Computed values

[LAK with a full core hole on r2SCAN geometries] amorphous InGaZnO₄, O atom (neighbours Ga at 1.88 Å (which has 4 O), Zn at 2.04 Å (4 O), Zn at 2.04 Å (5 O), In at 2.14 Å (5 O)), defect-free, quenched sample 6, 1 eV broadening, energy scale calibrated to ZnO's measured peak (remark: not checked against measurements; a learned potential made the glass): peak cross-section of the O K-edge absorption (1st of 3 peaks) = 1.14 Mb, peak cross-section of the O K-edge absorption (2nd of 3 peaks) = 0.85 Mb, peak cross-section of the O K-edge absorption (3rd of 3 peaks) = 0.35 Mb